| compound | space group | case | theory | remark | result | observed |
|---|---|---|---|---|---|---|
| Al2 Cu1 Ni1 Ru1(110) | I4mm, No. 107 | 8.4 Å film | DFT-HSE06 | - | density of states within about 0.2 eV of the Fermi level 0.315 states/eV per atom | - |
| Sn4 Ti5 | P6₃/mcm, No. 193 | neutral Ti monovacancy (7-fold site), 36-atom cell | DFT-r2SCAN | - | density of states within about 0.4 eV of the Fermi level 0.778 states/eV per atom | - |
| Ag1 O8 Pd4 | C2/m, No. 12 | - | MACE-MPA-0 (machine-learned potential) | - | bulk modulus 63 GPa | - |
| In4NP2As | Pm | Sn substituting for As, 1 in 4 | DFT-r2SCAN | - | substitution energy 1.81 eV | - |
| Ge1 Hf1(001) | Fm-3m, No. 225 | 16.1 Å film | DFT-r2SCAN | - | work function 4.42 eV | - |
| B1 Ni2 | Fm-3m, No. 225 | neutral Ni monovacancy, 24-atom cell, B-rich | SCAN | doubtful: it includes the strain energy of another functional's geometry | defect formation energy 1.42 eV | - |
| Cu1 Zn1 | R-3m, No. 166 | Na on the Zn site, under +1.5% of biaxial strain in the (111) plane, 1 in 16 | DFT-PBEsol | - | substitution energy 1.42 eV | - |
| Mn4Cr3Ru | Pmmm | - | AM05 | doubtful: it includes the strain energy of another functional's geometry | energy of formation 0.09 eV/atom | - |
| Ni8 Sb1(001) | I4/mmm, No. 139 | 7.2 Å film | DFT-HSE06 | doubtful: it includes the strain energy of another functional's geometry | surface energy 1.15 J/m2 | - |
| Ag1 La5 Zn4(110) | P4/mmm, No. 123 | 7.9 Å film | DFT-r2SCAN | doubtful: the cells may differ in a second way, such as a distortion that only some of them made, so their differences needn't come from the stated change | density of states within about 0.2 eV of the Fermi level 0.871 states/eV per atom | - |
| Ag2 Ga1 Ge1 Sr1 | I4mm, No. 107 | Cu on the Ag site, 1 in 10 | DFT-HSE06 | - | density of states within about 0.4 eV of the Fermi level 0.328 states/eV per atom | - |
| Y3O4Cl | Cmcm | N substituting for O (site 1 of 3), 1 in 16 | r²SCAN+D3(BJ) | - | substitution energy 5.71 eV | - |
| B3 V1 | R-3m, No. 166 | - | DFT-HSE06 | - | theoretical band gap 0.00 eV | - |
| Au5 Ni3 Pt1 Sc9 | Cm, No. 8 | close pair | DFT-PBEsol | doubtful: the cells may differ in a second way, such as a distortion that only some of them made, so their differences needn't come from the stated change | density of states within about 0.4 eV of the Fermi level 0.729 states/eV per atom; interaction energy of the pair (negative for attraction) 0.059 eV | - |
| O2 V1 | C2/m, No. 12 | - | LAK | doubtful: it includes the strain energy of another functional's geometry | energy of formation -2.67 eV/atom | O2 V1 (distorted TiO2 type, P21/c): formation enthalpy -718 kJ/mol, or -2.48 eV/atom |
| N5 Nb3 Ta1 V1 | Cm, No. 8 | - | rev-vdW-DF2 | doubtful: it includes the strain energy of another functional's geometry | energy of formation -1.35 eV/atom | - |